[PBE0-D3(BJ)/SMD//B3LYP-D4] cleavage of the SiF2-Si backbond by F⁻ in water on an edge of the H-capped Si10 cage model of Si(100), extra explicit waters: 3, etchant: 1 M, mechanism: associative (remark: this method missed its lab check; no saddle was found, so a constrained structure stands in for it; in ωB97M-V/SMD it lies below a neighboring minimum, so is no barrier from that side): ΔG‡(TS1) vs. separated reactants (Si–F formation, 25 °C) = 38.8 kJ/mol